First-principles data

crystal & symmetry & method & remark & result \\
\hline
elpasolite BiCs$_{2}$F$_{6}$Na & - & DFT (r2SCAN) & - & zz component of the Cs electric-field-gradient tensor in its principal axis system 0.00 ×10²¹ V/m²; zz component of the Na electric-field-gradient tensor in its principal axis system 0.00 ×10²¹ V/m²; zz component of the Bi electric-field-gradient tensor in its principal axis system 0.00 ×10²¹ V/m²; zz component of the F electric-field-gradient tensor in its principal axis system 4.56 ×10²¹ V/m²; EFG asymmetry parameter η at the F site 0.00 \\
BaLaZn4 & Imm2 & DFT (r2SCAN) & - & product of resistivity and electron mean free path along the least favourable axis 23.4 ×10⁻¹⁶ Ω m² \\
C$_{16}$H$_{36}$Ag$_{2}$N$_{4}$O$_{5}$ & #5 & r2SCAN+rVV10 & - & ⟨V$_{Bader}$⟩(Ag) 22.8 Å3; ⟨V$_{Bader}$⟩(C) 7.8 Å3; ⟨V$_{Bader}$⟩(O) 17.2 Å3; ⟨V$_{Bader}$⟩(N) 12.9 Å3; ⟨V$_{Bader}$⟩(H) 5.9 Å3 \\
Ba$_{2}$NiTe$_{2}$F$_{2}$ & #115 & DFT (r2SCAN) & - & Te 5p electron count per atom (filled states) 4.8; barycentre of the filled part of the Te 5p band referenced to the Fermi energy -2.43 eV; F 2p electron count per atom (filled states) 5.7; barycentre of the filled part of the F 2p band referenced to the Fermi energy -5.49 eV \\
C$_{28}$H$_{20}$CoN$_{8}$O$_{12}$ & #5 & r2SCAN+rVV10 & - & zz component of the Co electric-field-gradient tensor in its principal axis system 7.23 ×10²¹ V/m²; EFG asymmetry parameter η at the Co site 0.46; absolute value of the nuclear quadrupole coupling constant of cobalt 73.4 MHz; highest Co NQR frequency 15.4 MHz \\
Ag5AuTe3 & C2/c, monoclinic & DFT (r2SCAN) & - & average net Bader charge per Ag atom 0.19 e; average net Bader charge per Au atom -0.20 e; average net Bader charge per Te atom -0.26 e \\
Mg$_{3}$Ni$_{4}$Al & #123 & DFT (r2SCAN) & - & modulus of rigidity (G) 57.7 GPa; elastic modulus (E) 147 GPa; lateral contraction ratio ν 0.28; density 5.26 g/cm^3; K 110 GPa; A^U 1.8 \\
Ni$_{3}$AuP$_{8}$ & #148 & DFT (r2SCAN) & metallic, and in good metals electrons carry most of the heat & ratio of bulk to shear moduli (K/G) 1.46; speed of sound (longitudinal) 6.85 km/s; transverse elastic wave velocity v$_{t}$ 4.10 km/s; Debye sound velocity v$_{D}$ 4.54 km/s; T$_{Debye}$ 556 K; minimum lattice thermal conductivity κ$_{min}$ 1.4 W m⁻¹ K⁻¹ \\